Compound & Space group & Case & Method & Remark & Result & lab value \\
\hline
PtSnS4 & P2/m & temperature: 300 & r2SCAN+rVV10 & - & largest principal value of the r2SCAN BTE lattice thermal conductivity tensor at 300 K 41.10 W m-1 K-1; direction-averaged phonon thermal conductivity of the isotopically pure crystal at 300 K from the Boltzmann transport equation with r2SCAN 27.28 W m-1 K-1; fractional four-phonon contribution to the inverse lifetime of heat-carrying phonons at 300 K from Boltzmann transport theory at the r2SCAN level 5.0 %; cutoff MFP giving half of the total lattice thermal conductivity at 300 K by the BTE with the r2SCAN meta-GGA 110.1 nm; a-axis lattice thermal conductivity at 300 K (r2SCAN, phonon BTE) 2.07 W m-1 K-1; BTE-calculated b-direction phonon thermal conductivity κph at 300 K in r2SCAN 41.10 W m-1 K-1 & - \\
ordered TiSe₀.₅S₀.₅ & P6̄m2 & - & r2SCAN meta-GGA & - & V/N 15.9 Å^3/atom & - \\
lutetium chloride & R3̄c & - & r2SCAN0 & - & computed direct gap Eg^dir 7.53 eV; calculated density 4.34 g/cm³; ΔE vs. competing phases 25 meV atom⁻¹ & LuCl3 (C2/m): density 3.98 g/cm³ (given as specific gravity) \\
Pt₃S₂ & R3̄m & - & r2SCAN+rVV10 & - & K0 41 GPa & - \\
Ge₄TeO₁₁ & P1̄ & - & r2SCAN meta-GGA & - & computed band gap 1.82 eV & - \\
Co₂Al₄O₉ & P3̄c1 & start: r²SCAN & G₀W₀@r2SCAN & - & lowest direct r2SCAN+G0W0 bandgap 3.50 eV; offset of the smallest direct gap above the band gap in G0W0 starting from r2SCAN 0.00 eV & - \\
half-Heusler TiRhBi & - & - & HSE06 hybrid DFT & - & computed direct gap Eg^dir 2.06 eV & - \\
GeSeS & Pmmn & - & rev-vdW-DF2 & - & calculated density 4.24 g/cm³; ΔE vs. competing phases 33 meV atom⁻¹ & GeSeS (β): density 3.6 g/cm³ (phase obtained by shock compression) \\
RaHfSe₃ & Pnma & - & r2SCAN+rVV10 & - & magnetic moment 0.00 Bohr magnetons per atom & - \\
Ti₃SnO₇ & P2₁/m & - & HSE06 hybrid DFT & - & formation energy per atom -2.81 eV per atom & - \\
Ga₄Al₂Sb₅As & P3m1 & - & r2SCAN+rVV10 & - & K0 59 GPa & - \\
Ag₂Zn₂Fe(PO₄)₃ & C2/c & - & r2SCAN+U & - & shear elastic modulus 45 GPa; elastic modulus (E) 122 GPa & - \\
yttrium oxyfluoride & C2/c & temperature: 300 & Boltzmann equation in PET-MAD, on a structure that the potential relaxed and DFT didn't & - & fractional contribution of the wave-like channel to κph at T = 300 K from the BTE using a machine-learning potential (MLP) 32.37 %; four-phonon scattering rate normalized to the total rate for heat-carrying phonons at 300 K (BTE with MLP force constants) 5.2 %; phonon mean free path at which the normalized cumulative κL reaches 0.5 (BTE with an MLFF, T = 300 K) 37.3 nm; κ_lat (a axis, 300 K, MLIP-BTE) 2.65 W m-1 K-1; b-axis lattice thermal conductivity at 300 K (machine-learned interatomic potential, phonon BTE) 2.53 W m-1 K-1; c-axis κ_lat at 300 K from Boltzmann transport with a machine-learned force field 2.74 W m-1 K-1 & - \\
ordered RbBr₀.₅Cl₂.₅ & Pmn2₁ & - & r2SCAN+rVV10 & - & formation energy per atom -1.30 eV per atom & - \\
DyYNi₃P₃O & P4/nmm & - & r2SCAN meta-GGA & - & V/N 14.2 Å^3/atom & - \\
Ti₃Se₄ & P6₃/m & (112̄0) surface plane & DFT (PBEsol) & - & workfunction 4.46 eV & - \\
Ba₄Pd₃Si₁₆As₄ & P4̄3n & - & r2SCAN meta-GGA & - & K0 80 GPa & - \\
ordered In₀.₂₅Al₀.₇₅As & Pmn2₁ & - & r2SCAN+rVV10 & - & magnetic moment 0.00 Bohr magnetons per atom & - \\
HfTa₁₀Nb₃C₇ & P3 & - & r2SCAN meta-GGA & - & V/N 14.0 Å^3/atom & - \\
MgPd₄Al₃ & I4/mmm & (114) surface plane & r2SCAN meta-GGA & - & workfunction 4.62 eV & - \\
Ti₃TaN₄ & R3̄m & (011̄8) surface plane & r2SCAN meta-GGA & - & workfunction 2.88 eV & - \\
CaDy₂Ta₂WN₆ & C222₁ & - & r2SCAN meta-GGA & - & K0 260 GPa & - \\
AgGaSnSiP₄ & P4̄2c & - & r2SCAN meta-GGA & - & a-axis lattice thermal conductivity at 300 K (r2SCAN, phonon BTE) 15.33 W m-1 K-1; BTE-calculated b-direction phonon thermal conductivity κph at 300 K in r2SCAN 15.33 W m-1 K-1; c-axis lattice thermal conductivity at 300 K from the Boltzmann transport equation with r2SCAN 13.15 W m-1 K-1; cutoff MFP giving half of the total lattice thermal conductivity at 300 K by the BTE with the r2SCAN meta-GGA 371.6 nm; direction-averaged phonon thermal conductivity of the isotopically pure crystal at 300 K from the Boltzmann transport equation with r2SCAN 14.90 W m-1 K-1; fractional four-phonon contribution to the inverse lifetime of heat-carrying phonons at 300 K from Boltzmann transport theory at the r2SCAN level 8.9 % & - \\
Ba₃La₂Ge₂Se₄ & R3̄m & - & r2SCAN+rVV10 & - & shear elastic modulus 25 GPa; elastic modulus (E) 64 GPa & - \\
NaSrCaGeN₃ & C2/c & - & HSE06 hybrid DFT & - & computed direct gap Eg^dir 3.15 eV & - \\
lead palladium oxide & Imma & - & r2SCAN+rVV10 & - & formation energy per atom -0.97 eV per atom & - \\
Pb₅InTe₄ & I4/mmm & - & DFT (PBEsol) & - & magnetic moment 0.00 Bohr magnetons per atom & - \\
YScPo₂ & P3̄m1 & - & r2SCAN meta-GGA & - & K0 54 GPa & - \\
Ba₂InUS₆ & P2₁/c & - & r2SCANh & - & V/N 26.3 Å^3/atom & - \\
Lu₅BiPtSn₅O₂₁ & P3̄m1 & - & r2SCAN meta-GGA & - & magnetic moment 0.00 Bohr magnetons per atom & - \\
Li₂W₄O₈I₃Br₇ & P1̄ & - & r2SCAN+rVV10 & - & ΔE vs. competing phases 30 meV atom⁻¹ & - \\
Hf₃Co₂Cu₂Sb₄ & P4̄m2 & (001) surface plane, spin-unpolarized & r2SCAN meta-GGA & may be polar & surface energy σ 1.01 J/m2 & - \\